DFT results

Formula & Space group & Functional & Bulk modulus [GPa] \\
\hline
Ca5Pd4Rh & P4/mmm & SevenNet-l3i5 (machine-learned potential) & 62 \\
BiS2Sc & C2/c & DFT (PBEsol) & 66 \\
AuGaSc & P-62m & PET-OMat-S (machine-learned potential) & 100 \\
BaO6Sr5 & C2/m & rigid-ion Morse (force field) & 72 \\
AgSbSe3Sr & P21/m & PET-OMat-S+D3(BJ) (machine-learned potential) & 42 \\
CdSbAsO5 & P-1 & MACE-MPA-0 (machine-learned potential) & 41 \\
Pb8Ru & P-62m & DFT (r2SCAN) & 44 \\
LaIrAl2 & Cmcm & MACE-MPA-0 (machine-learned potential) & 76 \\